Computed values

1. low-density amorphous InGaZnO4 (4.75 g/cm³), O atom (bonded to 2 In and 1 Zn; 3.23 Å from the defect) at an O vacancy (charge +2; the missing O was bonded to 3 In; nearest metals In at 2.3 Å, In at 2.5 Å, In at 2.7 Å, Ga at 3.2 Å and Ga at 3.6 Å): r2SCAN meta-GGA (remark: such values missed their lab check; a learned potential made the glass) quadrupole coupling C_Q of ¹⁷O 5.85 MHz, field-gradient asymmetry η 0.52